First-principles data

1. Ge₃Si₂C in P3m1, #156, biaxial ε∥ = -0.5%, (10-10) plane: HSE06 hybrid DFT calculated band gap 0.00 eV
2. Sc₄In₂GaN₇ in R3m, #160: HISS calculated band gap 2.70 eV